First-principles data

Task: estimate the r2SCAN meta-GGA result for orthorhombic CaAu2Al in Pnma.
Answer: lattice constant a 7.512 Å, lattice constant b 7.101 Å, lattice constant c 6.131 Å, density 9.363 g/cm³, mean distance to the nearest neighbour 2.713 Å and shortest distance between two atoms 2.586 Å

Task: estimate the HSE06 hybrid DFT result for a thin (10-11)-oriented layer of Pd7Ag2 (around 11 Å thick, {311} surface in the parent cubic setting, substitutional Au on the outermost Ag sites).
Answer: theoretical band gap 0.00 eV

Q: What does HSEsol give for a freestanding sheet of CrCl3?
A: The largest spin moment on one atom is 2.953 μB.

Task: estimate the HSE06 hybrid DFT result for an indium-on-antimony substitution in tetragonal Hf2Ti2BiSb in I4mm (on 1 of 5 sublattice sites).
Answer: density of states within about 0.4 eV of the Fermi level 0.493 states/eV per atom

Task: estimate the DFT (PBEsol) result for the (100) surface of tetragonal TaIr2Cu in I4/mmm (5.9-Å-thick slab).
Answer: surface energy 3.14 J/m2

Q: What does HSE06 hybrid DFT give for Y substituting for La in LaCu2Zn4 in I4/mmm (1 in 4)?
A: The density of states within about 0.4 eV of the Fermi level is 0.268 states/eV per atom.

Task: estimate the HSE06 hybrid DFT result for the (110) surface of Y2AuZn in Fm-3m (10.0 Å film).
Answer: work function 3.55 eV

Task: estimate the PBEsol+DMFT result for the (001) surface of orthorhombic FeRh2Al8 in Immm (10.7-Å-thick slab) (remark: not the ground state).
Answer: largest lasting moment of a d shell in the paramagnet 0.621 μB, largest instantaneous moment of a d shell 1.819 μB and mass enhancement of the quasiparticles 1.452

Task: estimate the DFT (PBEsol) result for the (110) surface of tetragonal Fe3RhCo2 in P4/mmm (8.1-Å-thick slab).
Answer: work function 4.96 eV

Q: What does r2SCAN+rVV10 give for RaAs2O6 in P-31m?
A: The hole mass (harmonic mean over directions) is 2.086 m_e.

Task: estimate the rev-vdW-DF2 result for tetragonal Ru3RhAl4 in P4/mmm.
Answer: density of states within about 0.2 eV of the Fermi level 0.604 states/eV per atom

Task: estimate the HISS result for trigonal NiAuSnBi in P3m1.
Answer: density of states within about 0.2 eV of the Fermi level 0.336 states/eV per atom and mean Fermi velocity 10.33 10⁵ m/s